{"compound": "cubic BaCaTi2O6", "space_group": "#225", "method": "SevenNet-0 (machine-learned potential)", "E_form [eV per atom]": -3.11}
{"compound": "rock-salt VN", "space_group": "Fm-3m", "lab value": "formation enthalpy -217.3 kJ/mol (B1)", "method": "DFT (PBE)", "E_form [eV per atom]": -0.99}
{"compound": "Zr2CN", "space_group": "C2/m", "method": "DFT-LDA", "E_form [eV per atom]": -1.75}
{"compound": "orthorhombic RbNa5S6", "space_group": "#38", "method": "DFT-LDA", "E_form [eV per atom]": -0.91}
{"compound": "rhombohedral Sn6PAs3", "space_group": "#166", "method": "PET-OMat-S (machine-learned potential)", "E_form [eV per atom]": 0.18}
{"compound": "orthorhombic TmFeSi3", "space_group": "#65", "method": "DFT (PBE)", "E_form [eV per atom]": -0.54}
{"compound": "rhombohedral Cd2SeTe", "space_group": "#166", "method": "MACE-MPA-0 (machine-learned potential)", "E_form [eV per atom]": -0.38}
{"compound": "stannite Cu2HgSiTe4", "space_group": "#121", "method": "DFT (r2SCAN)", "E_form [eV per atom]": -0.15}
{"compound": "monoclinic MgBeS4", "space_group": "#14", "method": "DFT (PBEsol)", "remark": "doubtful: it includes the strain energy of another functional's geometry", "E_form [eV per atom]": -0.74}
{"compound": "tetragonal AlCu", "space_group": "#123", "lab value": "AlCu (C2/m): formation enthalpy -9.8 kcal/mol (298 K)", "method": "PET-OMat-S (machine-learned potential)", "remark": "doubtful: it relaxed to a cell whose proportions differ from the given one's by over 8%", "E_form [eV per atom]": -0.17}
{"compound": "ZrTiS4", "space_group": "P21/m", "method": "PW91", "remark": "doubtful: it includes the strain energy of another functional's geometry", "E_form [eV per atom]": -1.38}
{"compound": "CsMnZn3F9", "space_group": "P-6c2", "method": "PBE+U", "E_form [eV per atom]": -2.73}
{"compound": "trigonal Hf2Si6C5Ge3", "space_group": "#156", "method": "PET-OMAD-S (machine-learned potential)", "remark": "doubtful: it includes the strain energy of another functional's geometry", "E_form [eV per atom]": 0.05}
{"compound": "monoclinic Rb2Co3CrF12", "space_group": "#12", "method": "PBE+U", "E_form [eV per atom]": -2.69}
{"compound": "BaMg4Si3", "space_group": "P4/mmm", "method": "PET-OMAD-S (machine-learned potential)", "E_form [eV per atom]": -0.30}
{"compound": "rhombohedral AuIn2Sn2Sb", "space_group": "#160", "method": "DFT-LDA", "remark": "doubtful: it includes the strain energy of another functional's geometry", "E_form [eV per atom]": -0.04}
{"compound": "hexagonal Cs3MnNi2F9", "space_group": "#194", "method": "PBE+U", "E_form [eV per atom]": -2.76}
{"compound": "cubic perovskite BaGeO3", "system": "Pm-3m starting model", "method": "DFT (r2SCAN)", "E_form [eV per atom]": -2.36}
{"compound": "rhombohedral GeSb2Se4", "space_group": "#160", "method": "MACE-MPA-0 (machine-learned potential)", "remark": "doubtful: it includes the strain energy of another functional's geometry", "E_form [eV per atom]": -0.23}
{"compound": "HfTi2VSe8", "space_group": "P2/m", "method": "DFT (PBEsol)", "E_form [eV per atom]": -0.94}
{"compound": "orthorhombic Na2Cd2CTe", "space_group": "#25", "method": "MS2", "remark": "doubtful: it includes the strain energy of another functional's geometry", "E_form [eV per atom]": 0.28}
{"compound": "VTaC2", "space_group": "P4/mmm", "method": "AM05", "E_form [eV per atom]": -0.52}
{"compound": "trigonal InB5N5Sb", "space_group": "#156", "method": "optB88-vdW", "E_form [eV per atom]": -0.39}
{"compound": "Al2B4N5P", "space_group": "Cm", "method": "rev-vdW-DF2", "E_form [eV per atom]": -0.74}
{"compound": "Pb2ZrRuO6", "space_group": "R3m", "method": "DFT (PBE)", "E_form [eV per atom]": -1.74}
{"compound": "LiScMn2O4", "space_group": "Pmmm", "method": "DFT (PBE)", "E_form [eV per atom]": -2.02}
{"compound": "tetragonal Cs2BaPbCl6", "space_group": "#123", "method": "PBEsol+D3", "E_form [eV per atom]": -2.19}
{"compound": "trigonal GeSi3O8", "space_group": "#156", "method": "DFT-LDA", "E_form [eV per atom]": -2.65}
{"compound": "tetragonal KTaF6", "space_group": "#132", "method": "SevenNet-l3i5 (machine-learned potential)", "E_form [eV per atom]": -3.32}
{"compound": "trigonal CdZnO2", "space_group": "#156", "method": "DFT (PBEsol)", "E_form [eV per atom]": -1.21}
{"compound": "monoclinic MgZnO2", "space_group": "#12", "method": "PBE+D3(BJ)", "E_form [eV per atom]": -2.05}
{"compound": "trigonal Al3P2As", "space_group": "#156", "method": "r²SCAN+D3(BJ)", "E_form [eV per atom]": -0.68}